Simulation summary

AlClI* → AlI* + Cl* on the Al-terminated Al<sub>3</sub>Ti(110) surface by rev-vdW-DF2 (remark: this method puts whole depositions too far uphill) => surface reaction energy ΔE, each adsorbate in its own cell 0.39 eV
freestanding Al<sub>2</sub>O<sub>3</sub> thin film with (100) surfaces and 6 cation layers derived from the bulk θ structure (C2/m), 2×1 slab supercell, top and bottom each binding 2 NH<sub>3</sub> per 33 Å² cell, (hkl) in the 11.8 × 2.9 × 5.6 Å setting by one-shot HSE06 on r2SCAN+rVV10 orbitals and geometries (remark: not checked against measurements) => surface formation energy (mean of both faces, relative to the crystal and free NH3 at 0 K) 0.19 J/m2, ΔE vs. bulk α phase (R-3c) + free NH<sub>3</sub> at 0 K 77.7 meV per cation, energy of the crystal that it was cut from relative to the bulk α (corundum, R-3c) phase 45.1 meV per cation, adsorption energy per NH<sub>3</sub> relative to the bare film (negative if favorable) -0.492 eV
gaseous Co(thd)2, thd: 2,2,6,6-tetramethyl-3,5-heptanedionato by ωB97M-V//PBE0-D3(BJ) => energy of the doublet relative to the quartet 35.5 kJ/mol
post-reaction complex of the ligand exchange Rh(CH<sub>2</sub>CHCH<sub>2</sub>)<sub>3</sub> + Si<sub>2</sub>H<sub>6</sub> → RhH(CH<sub>2</sub>CHCH<sub>2</sub>)<sub>2</sub> + CH<sub>2</sub>CHCH<sub>2</sub>SiH<sub>2</sub>SiH<sub>3</sub> in the gas phase, total electron spin 0 by ωB97M-V//ωB97X-D3(BJ) (remark: not checked against measurements) => H − H(separated reactants) at 298 K -26.2 kJ/mol
gaseous Ge(iPr)Cl3⁻, doublet, anion of: trichloro(isopropyl)germane by ωB97X-D3(BJ) => E<sub>ZPE</sub> 2.643 eV
gaseous SiF2Cl⁺, singlet, cation of: chlorodifluorosilyl radical by ωB97X-D3(BJ) => E<sub>ZPE</sub> 0.228 eV
As<sub>2</sub>Se<sub>3</sub> (#12), copper-on-arsenic substitution (Cu<sub>As</sub>), Wyckoff letter i, multiplicity 4, bonded to 6 Se, mean bond length 2.68 Å by DD-RSH-CAM (remark: less sure for a partly filled d or f shell; a charge may not be stable; a lower state may be missing; this method missed its lab check) => (4-/2-) transition level above the valence band 0.90 eV, (4-/2-) transition level below the conduction band 0.04 eV
gaseous trisilylamine (SiH3(NSi2H6)), N atom (bonded to 3 Si), isolated-molecule calculation by r2SCAN ΔSCF on r2SCAN+rVV10 geometries => E<sub>B</sub>(N 1s) (E<sub>vac</sub> = 0, calibrated to one experimental line) 403.87 eV, ΔBE(N 1s) vs. gas-phase NH<sub>3</sub> (reference N bonded to 3 H) -1.65 eV, initial-state N 1s chemical shift referenced to N bonded to 3 H atoms in the free NH<sub>3</sub> molecule 0.22 eV, final-state effect on the N 1s core-electron binding energy shift from N bonded to 3 H in gaseous NH<sub>3</sub> -1.87 eV
reaction 8/3 Ti(CH3)Cl3(g) + 10/3 Al(CH3)3(g) → TiAl2(s) + 5/3 TiCl4(g) + 4/3 Al(CH3)2Cl(g) + 10 CH3(g) by r2SCAN+rVV10//rev-vdW-DF2 (remark: this method missed its lab check, putting depositions too far uphill) => ΔE<sub>rxn</sub> (electronic) 15.05 eV, free energy of reaction, ΔG<sub>r</sub>, at 200 °C and a partial pressure of 1 bar for each gas 9.98 eV, free energy of reaction, ΔG<sub>r</sub>, at 300 °C and a partial pressure of 1 bar for each gas 9.08 eV, free energy of reaction, ΔG<sub>r</sub>, at 400 °C and a partial pressure of 1 bar for each gas 8.20 eV
polar orthorhombic (Pca21) HfO<sub>2</sub> with Ba on 3.12% of the cation sites and compensating vacancies on 1.56% of the O sites, Hf<sub>31</sub>BaO<sub>63</sub> SQS supercell, one configuration, matched to the polar phase's (001) plane at +3% biaxial strain, own lowest-energy orientation by r2SCAN+rVV10 => volume per cation 34.57 Å³, mean in-plane stress (tensile positive) 7.6 GPa
indium gallium oxide (amorphous, 2 In per 1 Ga), O atom (of a hydroxyl; neighbours In at 2.08 Å (which has 6 O), In at 2.18 Å (5 O); H at 0.995 Å; 1.0 Å from the defect) at interstitial H (charge -1; as a hydroxyl; nearest metals In at 2.5 Å, Ga at 2.5 Å, In at 2.6 Å, In at 2.6 Å and In at 2.9 Å) by HSE06 ΔSCF on r2SCAN geometries (remark: a learned potential made the glass; it may ionize in a larger cell; metals trap two of the electrons, and in HSE06 such forms are almost never as stable as charge +1; includes a lasting rearrangement of the glass; without the cell's charged background, about 0.2 eV higher per unit of positive charge) => O 1s core-level binding energy shift relative to the O average in the defect-free film 0.34 eV
a-InGaZnO<sub>4</sub> cooled at a rate of 270 × 10¹² K/s, Zn atom (neighbours O at 1.88, 1.95, 2.02 and 2.17 Å; nearest metal Ga at 2.83 Å), no defects, quench #1 by r2SCAN ΔSCF (remark: not checked against measurements; a learned potential made the glass) => Zn 2p core-level binding energy shift relative to the Zn average in the defect-free film 0.16 eV
gaseous Si(CH3)3(OSi(OCH3)(OSiH3)2) by ωB97X-D3(BJ) => magnitude of the dipole moment 0.98 D
MoSi<sub>2</sub>(10-11) surface reaction CH<sub>2</sub>OH* → CHOH* + H* (hexagonal crystal structure, Si-terminated slab) by harmonic transition-state theory on rev-vdW-DF2 (remark: this method missed its lab check on barriers; the surface itself rearranges) => base-10 logarithm of the forward reaction rate constant in s⁻¹ at 200 °C 4.9, base-10 logarithm of the forward reaction rate constant in s⁻¹ at 300 °C 6.4, base-10 logarithm of the forward reaction rate constant in s⁻¹ at 400 °C 7.5
gaseous Al(SiMe3)Cl, name: chloro(trimethylsilyl)aluminium by ωB97M-V without VV10//ωB97X-D3(BJ) (remark: not checked against measurements) => isotropic static electronic polarizability 18.4 Å³
t-ZrO<sub>2</sub>:Sr (P42/nmc) with 3.12% Sr on the cation sublattice and 1.56% charge-compensating V_O on the O sublattice, Zr<sub>31</sub>SrO<sub>63</sub> SQS supercell, one configuration, matched to the polar phase's (001) plane at -2% biaxial strain, own lowest-energy orientation by PBEsol (remark: the same calculation in r2SCAN+rVV10 missed its lab check) => mean strain-clamped static permittivity, electronic plus ionic 51.0, static dielectric constant ε<sub>33</sub> along the film normal (fixed strain, 4-fold axis along the normal) 22.2, lowest eigenvalue of the clamped static dielectric tensor 22.1, intermediate principal static dielectric constant (strain-clamped) 57.5, greatest principal value of the static relative permittivity tensor at zero strain change 73.3
amorphous In-Ga-Zn-O (In:Ga:Zn = 1:1:4), In atom (neighbours O at 2.10, 2.13, 2.13, 2.17 and 2.19 Å; nearest metal Ga at 2.98 Å; 2.29 Å from the defect) at an O vacancy (charge +2; the missing O was bonded to 1 In, 1 Ga and 1 Zn; nearest metals In at 2.3 Å, Zn at 2.5 Å, Ga at 2.7 Å, In at 3.4 Å and In at 3.5 Å) by LAK ΔSCF on r2SCAN geometries (remark: not checked against measurements; a learned potential made the glass; without the cell's charged background, about 0.2 eV higher per unit of positive charge) => In 3d core-level binding energy shift relative to the In average in the defect-free film 0.33 eV
gas-phase reaction B(NiPr2)3 → B(NiPr2)2 + NiPr2 by ωB97M(2)//PBE0-D3(BJ) (remark: not checked against measurements) => bond dissociation energy at 298 K (as an enthalpy) 400.6 kJ/mol
polar orthorhombic (Pca21) Hf<sub>0.5</sub>Zr<sub>0.5</sub>O<sub>2</sub> with Y on 6.25% of the cation sites and compensating vacancies on 1.56% of the O sites, biaxially strained (0%) (001) film, one Hf<sub>15</sub>Zr<sub>15</sub>Y<sub>2</sub>O<sub>63</sub> special quasi-random supercell, monodomain state, direction 1 the long axis and direction 3 the polar axis, with P measured from fluorite by r2SCAN+rVV10 => e33^clamped-ion 0.60 C m⁻², e33 − e33^(0), with e33^(0) the clamped-ion term -2.01 C m⁻², clamped-ion elastic stiffness C33 430 GPa
Os_Mo defect in a free-standing 2H-MoSe<sub>2</sub> monolayer by rev-vdW-DF2 (remark: not checked against measurements) => E^f[D^0] with hcp Os and bcc Mo as reservoirs 2.82 eV
(0001) face of beta-Si<sub>3</sub>N<sub>4</sub> carrying 6.0 NH<sub>2</sub> sites and 6.0 NH sites per nm², band of the Hf-N stretch of NH2 bonded to Hf (mixed with the rock of NH2 bonded to Hf and Si; motion of the slab's own bonds; one mode per cell) at the reacting site after the step N-HfCl3* + NH3 → N-HfCl2(NH2)* + HCl (earlier: HfCl4 binds at N-H and loses Cl as HCl), A<sub>cell</sub> = 1.5 nm² by r2SCAN+rVV10 (remark: not checked against measurements; the product may have lower forms; less sure, as it couples to atoms that were held) => infrared intensity per cell for polarization perpendicular to the surface 0.9 km/mol
InP (#216), Cd_In at the (111) intrinsic stacking fault, q = -1 by HSE06 on r2SCAN geometries (VASP) (remark: not checked against measurements; uncertain by about 0.005 eV from the potential step across the fault) => dopant segregation energy at the site closest to the fault plane, taken from the side of the polar fault with the lower dopant energy, negative values meaning segregation is favored 0.020 eV, dopant segregation energy at the most favorable site near the fault, taken from the side of the polar fault with the lower dopant energy, negative values meaning segregation is favored -0.001 eV
RhTi<sub>2</sub> (#139) by r2SCAN (remark: not checked against measurements) => ρλ along the a axis at constant λ 12.9 ×10⁻¹⁶ Ω m², ρ₀λ product along c (constant mean free path approximation) 22.0 ×10⁻¹⁶ Ω m², (ρ₀λ)_avg, average over transport directions, constant mean free path 15.0 ×10⁻¹⁶ Ω m²
conversion of adsorbed CH<sub>3</sub>C(C)CH<sub>3</sub> and adsorbed oxygen into adsorbed CH<sub>3</sub>C(C)CH<sub>2</sub> and adsorbed OH on W(110) by RPBE//rev-vdW-DF2 (remark: not checked against measurements) => surface reaction energy ΔE, each adsorbate in its own cell 0.76 eV
hydroxylated h-La<sub>2</sub>O<sub>3</sub>(0001) with 10.0 OH nm⁻², C atom (in C2H5S; bonded to 2 H, C and S) of the adsorbed product of the step OH* + EtSH → SEt* + H2O, coverage = 0.83/nm2 by r2SCAN ΔSCF on r2SCAN+rVV10 geometries (remark: not checked against measurements; one of several forms of this termination; the surface is metastable, as it has a lower form; the product may have lower forms) => initial-state part of the C 1s shift (relative to C bonded to 2 H, C and S in gaseous EtSH) -0.77 eV
SiH2Cl2 adsorbed on bare Ge(100), with buckled dimers (p(2×2)), coverage 0.78 per nm², intact by RPA@PBEsol//r2SCAN+rVV10 (remark: not checked against measurements; at best metastable, as a reacted form is lower in r2SCAN+rVV10) => E<sub>ads</sub> (negative for stable adsorption) -0.34 eV
4H-SiC, oxygen-oxygen pair (O<sub>i</sub>–O<sub>i</sub>), 4H polytype, charge +1, spin 1/2, about Cs symmetry, nucleus: C with 4 Si at 1.87 to 1.90 Å, 2.93 Å from the atom with the most spin, mean of 2 alike by r2SCAN on HSE06 geometries (remark: this charge is never the stable one; in a test radical the isotropic part was over 25% off the all-electron value) => ¹³C isotropic hyperfine parameter a<sub>iso</sub> 14.6 MHz, b(¹³C) (where A∥ = a + 2b) 2.77 MHz
Pca2_1 Hf<sub>0.5</sub>Zr<sub>0.5</sub>O<sub>2</sub>:Nb with 12.5% Nb and 3.12% charge-compensating vacancies, both on the cation sublattice, zero stress, single Zr<sub>14</sub>Hf<sub>13</sub>Nb<sub>4</sub>O<sub>64</sub> SQS, single domain, axis 1 ∥ long axis, axis 3 ∥ P (fluorite reference) by LDA (remark: not checked against measurements) => elastic constant C<sub>44</sub> 84 GPa, elastic constant C<sub>55</sub> 91 GPa, elastic constant C<sub>66</sub> 129 GPa
germanium dangling bond with two Ge neighbors and one O neighbor, near the interface between Ge(001) and Al<sub>2</sub>O<sub>3</sub>, 0.3 Å into the Ge from interface 2, the lower (001) face of Ge against Al2O3, total charge +1, reaction: Ge-H → bare Ge + H in a nearby bond by HSE06 (remark: one path at one site in one model; a route with other bond changes is lower; a carrier stays in the bands, so the reacting atoms have another charge; not checked against measurements) => forward energy barrier 1.85 eV, E<sub>a</sub>,rev 0.39 eV
reaction Ru(EtCp)(dmpd)(g) + 2 (CH3)3CNH2(g) → Ru(s) + 10 C2H4(g) + 2 HCN(g), dmpd: 2,4-dimethylpentadienyl by optB88-vdW//rev-vdW-DF2 (remark: this method missed its lab check, putting depositions too far uphill) => ΔE<sub>rxn</sub> (electronic) 10.06 eV, free energy of reaction, ΔG<sub>r</sub>, at 200 °C and a partial pressure of 1 bar for each gas 1.98 eV, free energy of reaction, ΔG<sub>r</sub>, at 300 °C and a partial pressure of 1 bar for each gas 0.49 eV, free energy of reaction, ΔG<sub>r</sub>, at 400 °C and a partial pressure of 1 bar for each gas -0.98 eV
indium zinc oxide (amorphous, 1 In per 2 Zn), Zn atom (bonded to 4 O; 3.97 Å from the defect) at an O vacancy holding two H (charge +2; as one H on metal and a hydroxyl; the missing O was bonded to 2 In and 2 Zn; nearest metals Zn at 1.9 Å, In at 2.0 Å, In at 2.3 Å, Zn at 3.0 Å and Zn at 3.5 Å) by r2SCAN (remark: such values missed their lab check; a learned potential made the glass) => nuclear quadrupole coupling constant C_Q of ⁶⁷Zn 16.1 MHz, asymmetry η<sub>Q</sub> of the quadrupole coupling tensor 0.62
clean NiSi(010) (Pnma setting, b the shortest axis), surface Si atom (bonded to 4 Ni and Si, and to I of the adsorbate; level with the adsorbate-free surface's top heavy atom; one of 2 alike) beside intact adsorbed SiH2I2, coverage = 0.89/nm2 by RPBE ΔSCF on r2SCAN+rVV10 geometries (remark: its lab check passed, but had no case like this; the thin slab distorts; the surface is metastable, as it has a lower form; partly dissociated, with a bond stretched by over 18%; at best metastable, as a reacted form is lower) => binding energy of the Si 2p3/2 photoemission line (zero at the Fermi level, calibrated using one measured line) 99.71 eV, Si 2p3/2 chemical shift referenced to the substrate's own Si 2p3/2 line 0.04 eV